AlN5Sb4 [R3m], with the lattice vectors of In4AlN5
functional: PBEsol
lowest q = 0 optical phonon frequency ν_opt (minus sign if imaginary): -33.67 cm^-1